Computed values

r²SCAN+rVV10 with HSE06 band edges gives substitutional oxygen on the sulfur site in rock-salt SrS a charge-state transition level (+1/0) referenced to the VBM of 0.19 eV and a charge-state transition level (+1/0) under the CBM of 3.26 eV.
r²SCAN+rVV10 with HSE06 band edges gives substitutional fluorine on the oxygen site in C13H20N2O [P-1, No. 2] (in equilibrium with the competing phases the host would decompose into) a formation energy E_f of the defect with charge +1 for a Fermi level at the top of the valence band of 1.21 eV, a formation energy E_f of the defect with charge 0 for a Fermi level at the top of the valence band of 2.98 eV and a formation energy E_f of the defect with charge -1 for a Fermi level at the top of the valence band of 6.42 eV.
r²SCAN with HSE06 band edges predicts that substitutional nitrogen on the oxygen site in Ba4Nb2TeO12 [R3m, No. 160] (9b position, fractional coordinates 0.17, 0.83, 0.33, optimal growth conditions for forming the defect) has a defect formation energy E^f for a mid-gap Fermi level of 3.97 eV.
r²SCAN+rVV10 gives Sr2PtAl [R3m, No. 160] a strain ε of the layer when freed from the bulk of 2.2 %, a center-to-center distance between adjacent layers in the bulk of 8.29 Å and a shortest interlayer contact of 4.67 Å.
r²SCAN with HSE06 band edges gives substitutional aluminum on the silicon site in ordered ZnSn0.5Si0.5As2 [I-4, No. 82] (at the defect's most favorable μ limit) a formation energy E_f of the defect with charge 0 for a Fermi level at the top of the valence band of 0.51 eV and a formation energy E_f of the defect with charge -1 for a Fermi level at the top of the valence band of 0.53 eV.
r2SCAN gives the (001) surface plane of BeZnSi2As4 [I-4, No. 82] (top layer half a layer of As, then BeSi, from the bulk band edges) an E_vac − E_CBM of 4.21 eV.
r2SCAN gives Gd2SiO5 [C2/c, No. 15] an atomic volume of 13.9 Å3/atom.
r2SCAN predicts that the (10-11) surface plane of Y2Mg17 [R-3m, No. 166] (top layer Mg, then 2 Mg, Y, 2 Mg, Mg and Mg) has a work function of 3.66 eV.
r²SCAN+rVV10 gives CdTc2O8 [P-3m1, No. 164] an exfoliation energy normalised by in-plane area of 22.9 meV/Å^2, a layer exfoliation energy (ΔE_exf) of 68 meV atom⁻¹, a single-layer ionization energy (IE) of 9.11 eV and an electron affinity of the monolayer of 5.06 eV.
r2SCAN gives the (010) surface plane of HoWB4 [Pbam, No. 55] (top layer B, then B and Ho) a surface energy per unit area of 2.83 J m⁻².
r²SCAN+rVV10 with HSE06 band edges predicts that substitutional tellurium on the iodine site in trigonal SbI3 (remark: further charges may be stable) has a full width at half maximum of the emission band at 300 K for electron capture at charge 0 of 0.37 eV.
r²SCAN+rVV10 predicts that the (010) surface plane of MnRhBi3 [Cmmm, No. 65] (top layer Bi, then 2 Bi) has a cleavage energy of 33.6 meV/Å^2 and a mean in-plane tensile surface stress of 0.3 N/m.